Simulation summary

Compound & Symmetry & Case & Functional & Result & lab value \\
\hline
Al4Sb3P & P-43m, #215 & -1% equibiaxial strain in (001) & DFT (PBEsol) & mass density 3.938 g/cm^3; avg. NN distance r_NN 2.509 Å; minimum first-shell coordination distance d_min of Al 2.430 Å; largest Al–ligand distance in the first coordination shell 2.641 Å; strain perpendicular to the (001) plane 0.999 % & - \\
Hf3TiS8 & P-4m2 & - & DFT (PBE) & mass density 5.806 g/cm^3; avg. NN distance r_NN 2.506 Å; a-axis length 4.344 Å; cell parameter along the c axis 12.72 Å; average S-site bond length (2 nearest neighbors) 2.506 Å & - \\
ZrTiN2 & P4/mmm, #123 & - & DFT (PBEsol) & mass density 6.479 g/cm^3; avg. NN distance r_NN 2.198 Å; a-axis length 3.121 Å; cell parameter along the c axis 4.396 Å; shortest Ti nearest-neighbor distance 2.198 Å & - \\
GaAl2N2Sb & P3m1, #156 & - & DFT-LDA & mass density 5.041 g/cm^3; avg. NN distance r_NN 2.041 Å; a-axis length 3.104 Å; cell parameter along the c axis 10.80 Å; average N-site bond length (4 nearest neighbors) 1.908 Å & - \\
TiAl4 & R-3m, #166 & - & DFT (PBE) & mass density 3.098 g/cm^3; avg. NN distance r_NN 2.796 Å; a-axis length 2.932 Å; cell parameter along the c axis 33.65 Å; average Ti-site bond length (6 nearest neighbors) 2.801 Å & - \\
RuAl & R-3m & - & DFT-LDA & mass density 7.881 g/cm^3; avg. NN distance r_NN 2.542 Å; a-axis length 2.827 Å; cell parameter along the c axis 11.70 Å; shortest Ru nearest-neighbor distance 2.542 Å & RuAl (CsCl type (B2), Pm-3m): density 7.87 g/cm³ (theoretical density) \\
CdZnSeTe & I-4m2, #119 & - & DFT (PBE) & mass density 5.385 g/cm^3; avg. NN distance r_NN 2.617 Å; a-axis length 8.719 Å; cell parameter along the c axis 12.47 Å & - \\
Cd3PbS3Se & P3m1, #156 & - & DFT (PBEsol) & mass density 5.406 g/cm^3; avg. NN distance r_NN 2.573 Å; a-axis length 4.204 Å; cell parameter along the c axis 14.45 Å; average Pb-site bond length (4 nearest neighbors) 2.843 Å & - \\
indium & Pm-3m, #221 & - & r2SCAN meta-GGA & mass density 6.747 g/cm^3; avg. NN distance r_NN 3.046 Å; a-axis length 3.046 Å; average In-site bond length (6 nearest neighbors) 3.046 Å & In (face-centred tetragonal, I4/mmm): density 7.31 g/cm³ (293 K) \\
Ge3Cd3STe5 & Pmmm, #47 & - & DFT (PBE) & mass density 6.380 g/cm^3; avg. NN distance r_NN 2.933 Å; a-axis length 4.213 Å; unit-cell edge length b 5.946 Å; cell parameter along the c axis 12.73 Å; average Ge-site bond length (6 nearest neighbors) 2.985 Å & - \\
Sr2LaNbO6 & P4/mmm, #123 & - & DFT (PBEsol) & mass density 5.279 g/cm^3; avg. NN distance r_NN 2.241 Å; a-axis length 4.292 Å; cell parameter along the c axis 8.589 Å; average La-site bond length (6 nearest neighbors) 2.232 Å & - \\
Sb2Te3 & C2/c & at 2 GPa & PBE+D3(BJ) & mass density 7.330 g/cm^3; avg. NN distance r_NN 2.960 Å; shortest Sb nearest-neighbor distance 2.947 Å & Sb2Te3 (R-3m) at ambient pressure: density 6.57 g/cm³ \\
Ge3Si5 & Amm2 & - & DFT (PBEsol) & mass density 3.549 g/cm^3; avg. NN distance r_NN 2.374 Å; a-axis length 3.899 Å; unit-cell edge length b 7.802 Å; cell parameter along the c axis 11.02 Å; first-shell ⟨d⟩ at the Ge site 2.403 Å & - \\
In2SeS & P-3m1 & P3m1 order with 0% unlike pairs & PBE+D3(BJ) & mass density 5.071 g/cm^3; avg. NN distance r_NN 2.598 Å & - \\
CsBiO2 & P4mm & - & DFT-LDA & mass density 7.243 g/cm^3; avg. NN distance r_NN 2.332 Å; a-axis length 4.075 Å; cell parameter along the c axis 5.162 Å; average Bi-site bond length (4 nearest neighbors) 2.180 Å & - \\
titanium diselenide & P42/nmc, #137 & - & DFT (PBEsol) & mass density 5.537 g/cm^3; avg. NN distance r_NN 2.546 Å; a-axis length 4.403 Å; cell parameter along the c axis 6.368 Å; average Ti-site bond length (8 nearest neighbors) 2.729 Å & TiSe2 (hexagonal, P-3m1): density 5.26 g/cm³ \\